Compound	Space group	Method	Volume per atom [Å^3/atom]
CoFeSi	#62	PET-OMat-S (machine-learned potential)	10.9
Zn$_2$Cd$_2$STe$_3$	#8	PBEsol	28.7
MgZn2In2O6	Cm	PBEsol	12.7
InCuAg$_4$	#38	PET-MAD-S 1.6 (machine-learned potential)	17.2
CdZnCs$_4$Sb$_2$H$_2$	#6	LDA	33.7
AlRu$_2$P	#63	r2SCAN+rVV10	13.4
SnPd$_3$La	#74	HSE06	20.9
TiCdTl$_2$O$_4$	#82	BEEF-vdW	19.7